Gd-doped antipolar orthorhombic Pbca Hf0.5Zr0.5O2 with 18.8% Gd on the cation sites and 4.69% charge-compensating O vacancies on the O sites, fully relaxed Hf13Zr13Gd6O61 supercell, one special quasi-random structure by r²SCAN+rVV10 (remark: the antipolar phase is strongly distorted; a more distorted form of the stress-free antipolar phase is lower) → effective coordination number of Gd 6.7, mean bond length of Gd 2.325 Å, effective coordination number of Hf 6.5, mean bond length of Hf 2.129 Å, effective coordination number of Zr 6.6, mean bond length of Zr 2.143 Å
gas-phase reaction Si(OMe)4 + NH3 → Si(NH2)(OMe)3 + MeOH by transition-state theory on CCSD(T)//PBE0-D3(BJ) (remark: not checked against measurements; the barrier from the reactants' complex may be much higher) → log10 of the rate per molecule in s⁻¹ under 100 Pa of the co-reactant (200 °C) -12.1, log10 of the rate per molecule in s⁻¹ under 100 Pa of the co-reactant (300 °C) -9.5, log10 of the rate per molecule in s⁻¹ under 100 Pa of the co-reactant (400 °C) -7.7
the reaction 3 Al(C2H5)3(g) + IrF6(g) → IrAl(s) + 2 AlF3(g) + 9 C2H4(g) + 9/2 H2(g) by ωB97M(2) with measured sublimation enthalpies and rev-vdW-DF2's formation energy of the solid (remark: the same calculation in ωB97M-V missed its lab check) → reaction enthalpy at 298 K -9.02 eV
electron-induced loss of a singly charged bromine cation from gas-phase GaBr3(CO) leaving neutral GaBr2(CO) and 2 free electrons by ωB97M-V//ωB97X-D3(BJ) (remark: not checked against measurements) → thermochemical threshold energy at 0 K 15.22 eV
third transition state in the aqueous cleavage of the Si-Si bond of SiH2(OH)-SiF3 (a cluster model of silicon) by HF2⁻, 3 further explicit waters, etchant at 1 mol/L, associative path; at this point: Si-F forms and H transfer by B3LYP-D4/C-PCM → Si-Si distance (bond to the leaving group) 5.057 Å, magnitude of the imaginary frequency 206 cm-1, Si-F distance (forming bond) 2.237 Å, angle between the forming bond and the bond to the leaving group 87 degrees
gaseous SnF3I, name: trifluoroiodotin by ωB97X-D3(BJ) → Hirshfeld charge on the Sn atom 0.76 e, Hirshfeld charge on each F atom -0.27 e, Hirshfeld charge on the I atom 0.04 e
(110)-oriented SrTiO3/BaTiO3 perovskite superlattice, 1 and 1 cation planes in turn, stress-free, space group Pm, pseudocubic axes a ≤ b by LDA (remark: the same calculation in r2SCAN+rVV10 missed its lab check; the cell is polar, so this may be a frozen ferroelectric's response; omits the quantum motion that keeps real SrTiO3 non-polar) → soft-mode frequency along a 89 cm-1, soft-mode frequency along b 89 cm-1, soft-mode frequency along c 60 cm-1, soft-mode share of the ionic permittivity along a 0.39, soft-mode share of the ionic permittivity along b 0.39, soft-mode share of the ionic permittivity along c 0.94
clean W(110), Si2Cl6 adsorbed on a full inhibitor layer of aniline (bound by aniline → C6H6N* + ½ H2; 2.0 per nm²), A = 1.48 nm², P = 10 Pa by transition-state theory on r²SCAN+rVV10 (remark: not checked against measurements; with estimated vibrations) → log10 of the equilibrium fractional coverage by the intact molecule, ignoring reactions (400 °C) 0.0
CH3N adsorbed on Al-terminated γ-TiAl(110) by rev-vdW-DF2 (remark: this method missed its lab check) → formation energy (against CH4(g), NH3(g) and H2(g)) -0.09 eV
amorphous HfO2 bearing 6.7 OH groups per square nanometer, N atom (bonded to 2 C and Si, and to Hf of the surface) of intact adsorbed SiMe3(NMe2), adsorbed at an areal density of 0.84/nm² by HSE06 ΔSCF on r²SCAN+rVV10 geometries (remark: not checked against measurements; one small patch, and a learned potential made the glass) → core-level N 1s binding-energy shift (relative to N bonded to 2 C and Si in gaseous SiMe3(NMe2)) -0.23 eV
gas-phase reaction ReCp(CO)2(SMe2) → ReCp(CO)2 + Me2S by ωB97M(2)//PBE0-D3(BJ) (remark: not checked against measurements) → bond dissociation enthalpy at 298 K 217.7 kJ/mol
the aqueous equilibrium [Ga(HO2)2(H2O)4]⁺ + HO2⁻ ⇌ [Ga(HO2)3(H2O)2] + 2 H2O, ligand, in any protonation state: peroxide by ωB97M-V/SMD//B3LYP-D4 with no outer waters (remark: this method missed its lab check; the method's mean absolute error on like measurements is 8.1 log units) → log10 of the binding constant at 25 °C 15.8, standard Gibbs energy of reaction at 25 °C -90.3 kJ/mol